optB88-vdW//rev-vdW-DF2 run on orthorhombic ScSi(110) surface [No. 63], outer planes as cut: Sc/Si/Si/Sc at depths of 0.0/1.0/1.6/2.7 Å, axes: 4.0 × 9.9 × 3.7 Å (remark: not checked against measurements) finished: E_surf = 1.95 J m-2
r2SCAN+rVV10 run on free-standing (001) slab of tetragonal (P42/nmc) Hf0.5Zr0.5O2 with 6 cation layers, clean (2×1) surface unit cell, Hf planes alternating with Zr planes, indexed to a 3.6 × 3.6 × 5.2 Å bulk cell (remark: not checked against measurements; it may have no barrier to the lower form; only metastable) finished: E_surf (mean of both faces) = 1.70 J m-2, energy difference E − E_m (m: bulk monoclinic P21/c phase) = 548.3 meV per cation, ΔE above the lowest-energy configuration found for the same film = 32 meV per cation, magnitude of the vacuum-level step across the film = 0.00 eV
PBEsol on r2SCAN+rVV10 geometries run on substrate-free HfO2 film 6 cation layers thick, cut parallel to the (-111) plane of the monoclinic P21/c crystal, clean surface, 2×1 supercell (remark: not checked against measurements) finished: E_surf (mean of both faces) = 1.18 J m-2, energy difference E − E_m (m: bulk monoclinic P21/c phase) = 266.9 meV per cation, magnitude of the vacuum-level step across the film = 0.00 eV
r2SCAN+rVV10 run on freestanding anatase (I41/amd) TiO2 (001) slab with 8 cation layers, clean surface (remark: not checked against measurements) finished: E_surf (mean of both faces) = 1.36 J m-2, magnitude of the vacuum-level step across the film = 0.00 eV
RPBE//rev-vdW-DF2 run on cubic AlIr(110) surface [No. 221] (remark: not checked against measurements) finished: E_surf = 1.57 J m-2
optB88-vdW//rev-vdW-DF2 run on tetragonal Al2Cu(211) surface [No. 140], outer planes as cut: Al/Al/Al/Cu at depths of 0.0/0.1/0.4/0.7 Å, axes: 6.0 × 6.0 × 4.9 Å (remark: not checked against measurements) finished: E_surf (at mid-range chemical potentials) = 1.22 J m-2
optB88-vdW//rev-vdW-DF2 run on hexagonal NbSi2(11-21) surface [No. 181], outer planes as cut: NbSi/Si/NbSi2/NbSi at depths of 0.0/0.1/0.4/0.8 Å (remark: not checked against measurements) finished: E_surf = 1.99 J m-2
r2SCAN+rVV10 run on a free-standing (01-12) film of 6 cation layers cut from α (corundum, R-3c) Ga2O3, indexed on a 5.0 × 5.0 × 13.4 Å cell, bare (remark: not checked against measurements) finished: E_surf (mean of both faces) = 1.78 J m-2, energy relative to the bulk β (C2/m) phase = 492.2 meV per cation, energy of the crystal that it was cut from relative to the bulk β (C2/m) phase = -1.3 meV per cation, magnitude of the vacuum-level step across the film = 0.00 eV
LDA on r2SCAN+rVV10 geometries run on substrate-free ZrO2 film 5 cation layers thick, cut parallel to the (-101) plane of the monoclinic P21/c crystal, clean surface (remark: not checked against measurements) finished: E_surf (mean of both faces) = 1.52 J m-2, energy difference E − E_m (m: bulk monoclinic P21/c phase) = 671.9 meV per cation, magnitude of the vacuum-level step across the film = 0.00 eV
optB88-vdW//rev-vdW-DF2 run on orthorhombic Si2Ti(110) surface [No. 70], outer planes as cut: Ti2/Si2/Si2/Ti2 at depths of 0.0/0.7/1.4/2.1 Å, axes: 4.8 × 8.3 × 8.5 Å (remark: not checked against measurements; in this method the crystal is unstable against its neighbouring phases) finished: E_surf (at mid-range chemical potentials) = 2.57 J m-2
PBEsol run on cubic Mo [No. 229], (5 5 -2)-oriented surface, unreconstructed (110) vicinal (remark: not checked against measurements) finished: E_surf = 3.37 J m-2
r2SCAN+rVV10 run on (110) slab in vacuum with 7 cation layers cleaved from bulk rock-salt ZnO (space group Fm-3m), clean surface (remark: not checked against measurements; it may have no barrier to the lower form; only metastable) finished: E_surf (mean of both faces) = 2.03 J m-2, ΔE vs. bulk WZ (P63mc) = 611.9 meV per cation, ΔE above the lowest-energy configuration found for the same film = 7 meV per cation, magnitude of the vacuum-level step across the film = 0.00 eV
r2SCAN+rVV10//rev-vdW-DF2 run on VSi2 [P6222], (11-22) surface, outer planes as cut: VSi2/Si/VSi/VSi2 at depths of 0.0/1.2/1.3/1.6 Å (remark: not checked against measurements) finished: E_surf = 2.70 J m-2
PBEsol on r2SCAN+rVV10 geometries run on free-standing (110) film of 7 cation layers cut from zinc blende (F-43m) AlN, Miller indices referred to a 4.4 × 4.4 × 4.4 Å cell, clean surface (remark: not checked against measurements) finished: E_surf (mean of both faces) = 2.46 J m-2, ΔE vs. bulk WZ (P63mc) = 635.1 meV per cation, energy of the crystal that it was cut from relative to the bulk wurtzite (P63mc) phase = 44.7 meV per cation, magnitude of the vacuum-level step across the film = 0.00 eV
LDA on r2SCAN+rVV10 geometries run on free-standing (001)-cut membrane of rutile-structured SnO2 (P42/mnm) comprising 16 cationic layers, clean surface (remark: not checked against measurements) finished: E_surf (mean of both faces) = 2.24 J m-2, energy difference ΔE relative to the bulk tetragonal rutile (P42/mnm) phase = 393.8 meV per cation, magnitude of the vacuum-level step across the film = 0.00 eV
rev-vdW-DF2 run on cubic AlMo3(211) surface [No. 223], outer planes as cut: Mo2/Al2Mo2/Mo2/Mo2 at depths of 0.0/0.5/1.0/2.0 Å (remark: not checked against measurements) finished: E_surf = 3.14 J m-2